We ran ωB97M-V//ωB97X-D3(BJ) on gaseous SiH(NSi2H6) (name: (disilylamido)hydridosilicon) and found that its Si 3p share of the orbital emptied by vertical ionization is 49 %, its Si 3s share of the orbital emptied by vertical ionization is 26 %, its H 1s share of the orbital emptied by vertical ionization is 17 %, its N 2p share of the orbital emptied by vertical ionization is 5 % and its root-mean-square radius of the orbital emptied by vertical ionization is 1.7 Å.
We ran ωB97M-V//ωB97X-D3(BJ) on gaseous SiMe(OEt)2 (name: diethoxo(methyl)silicon) and found that its Si 3p share of the orbital emptied by vertical ionization is 42 %, its Si 3s share of the orbital emptied by vertical ionization is 20 %, its O 2p share of the orbital emptied by vertical ionization is 19 %, its C 2p share of the orbital emptied by vertical ionization is 6 %, its H 1s share of the orbital emptied by vertical ionization is 5 % and its share of the orbital emptied by vertical ionization that lies outside the free atoms' occupied shells is 6 %.
We ran ωB97M-V//ωB97X-D3(BJ) on gaseous AlMe2(SiMe3) (name: dimethyl(trimethylsilyl)aluminium) and found that its Si 3p share of the orbital emptied by vertical ionization is 34 %, its C 2p share of the orbital emptied by vertical ionization is 27 %, its Al 3p share of the orbital emptied by vertical ionization is 17 %, its H 1s share of the orbital emptied by vertical ionization is 9 % and its root-mean-square radius of the orbital emptied by vertical ionization is 2.2 Å.
When gaseous Zr(SiMe3)Cl3 (name: trichloro(trimethylsilyl)zirconium) is calculated with ωB97M-V//ωB97X-D3(BJ), the Si 3p share of the orbital emptied by vertical ionization is 35 %, the Zr 4d share of the orbital emptied by vertical ionization is 31 %, the C 2p share of the orbital emptied by vertical ionization is 11 %, the Zr 5s share of the orbital emptied by vertical ionization is 8 %, the H 1s share of the orbital emptied by vertical ionization is 7 % and the share of the orbital emptied by vertical ionization that lies outside the free atoms' occupied shells is 5 %.